Calculated properties

DFT (PBEsol) run on Ba4Ti3O10 [Cmce], -0.75% uniaxial strain along [010] finished: lattice parameter along the a axis = 5.648 angstrom, unit-cell parameter b = 5.609 angstrom, unit-cell edge length c = 29.22 angstrom, density = 6.121 g/cm^3, average nearest-neighbor distance = 2.138 angstrom, min. Ba–1NN distance = 2.726 angstrom
DFT (PBEsol) run on GaScO3 [R-3], +0.75% uniaxial strain along [11-20] finished: lattice parameter along the a axis = 5.161 angstrom, unit-cell edge length c = 13.80 angstrom, density = 5.065 g/cm^3, average nearest-neighbor distance = 1.969 angstrom, min. Ga–1NN distance = 1.948 angstrom, longest Ga–X distance (X = first-shell neighbor) = 2.098 angstrom
DFT (PBE) run on Mg3ZnO4 [C2/m], +1% biaxial strain in the (001) plane finished: lattice parameter along the a axis = 10.11 angstrom, unit-cell parameter b = 3.052 angstrom, unit-cell edge length c = 5.201 angstrom, density = 4.257 g/cm^3, average nearest-neighbor distance = 2.115 angstrom, min. Mg–1NN distance = 2.106 angstrom
DFT (r2SCAN) run on SiSn [Cm] finished: lattice parameter along the a axis = 13.87 angstrom, unit-cell parameter b = 4.237 angstrom, unit-cell edge length c = 10.40 angstrom, density = 4.546 g/cm^3, average nearest-neighbor distance = 2.504 angstrom, conventional-cell β = 118.7 °